Calculations on Li4CaBi2 (C2/m, #12) with MACE-MPA-0 (machine-learned potential) yield a cell volume per atom of 23.2 Å³ per atom.
With r²SCAN+SOC, we obtain for Mg2AuAg (Fm-3m) a DOS within ~0.4 eV of E_F of 0.268 states/eV per atom.